DFT results

W2CuAl5 (space group P4/mmm, tetragonal) by r²SCAN -> magnetic moment 0.00 μB/atom